First-principles data

Ni3Sn2 in R-3m, (10-11) surface, 4.4 Å film
functional: r2SCAN
surface energy: 1.21 J/m²

W4Rh5Zn in P4/mmm, (101) surface, 10.9 Å film
functional: r2SCAN
surface energy: 3.00 J/m²

Sc2SbSe in Pnma, (100) surface, 10.2 Å film
functional: SevenNet-0 (machine-learned potential)
surface energy: 0.99 J/m²

AuGaSe2 (010) surface in Pna2_1, 8.5 Å slab
functional: HSE06
surface energy: 0.11 J/m²

NiCu8Ga6 (10-11) surface in R-3, 11.0 Å slab
functional: PET-OMat-S (machine-learned potential)
surface energy: 1.05 J/m²

KLi2LuSb2 in P-3m1, (11-20) surface, 4.6 Å film
functional: rMS-RPBEl
remark: doubtful: it includes the strain energy of another functional's geometry
surface energy: 0.44 J/m²

ilmenite-type ZnSnO3 (11-20) surface in R-3, 8.0 Å slab
functional: r2SCAN
surface energy: 1.34 J/m²

FePt4 (100) surface in I4/m, 9.2 Å slab
functional: HSE06
remark: doubtful: it includes the strain energy of another functional's geometry
surface energy: 2.18 J/m²

HfNbNiSi2 (010) surface in C2/m, 3.8 Å slab
functional: r²SCAN+rVV10
surface energy: 2.68 J/m²

YScPd in Pnma, (001) surface, 4.2 Å film
functional: WC
remark: doubtful: it includes the strain energy of another functional's geometry
surface energy: 1.24 J/m²

FeAl (001) surface in Imma, 4.1 Å slab
functional: PET-OMat-S (machine-learned potential)
surface energy: 1.57 J/m²

Mg2LaPd (001) surface in Cmcm, 12.4 Å slab
functional: r²SCAN+SOC
remark: doubtful: it includes the strain energy of another functional's geometry
surface energy: 0.96 J/m²

Sc3RhIn3Sn2 (10-10) surface in P-62m, 12.7 Å slab
functional: HISS
remark: doubtful: it includes the strain energy of another functional's geometry
surface energy: 0.83 J/m²

MgZrPd2 (110) surface in P4/mmm, 4.5 Å slab
functional: PBEsol
surface energy: 1.31 J/m²

Mg2Rh (001) surface in Cmcm, 13.4 Å slab
functional: r2SCAN
surface energy: 0.93 J/m²

MgZrAg (110) surface in P4/nmm, 11.6 Å slab
functional: PBEsol
surface energy: 1.40 J/m²